Simulation summary

formula  space group  theory  ε2 at 0.5 eV excluding the intraband (Drude) term  ε2 at 0.75 eV excluding the intraband (Drude) term  ε2 at 1 eV excluding the intraband (Drude) term  ε2 at 1.25 eV excluding the intraband (Drude) term  ε2 at 1.5 eV excluding the intraband (Drude) term  ε2 at 2 eV excluding the intraband (Drude) term
Ba2In4Ga3Sn  P-4m2  r2SCAN  29  28  27  31  27  25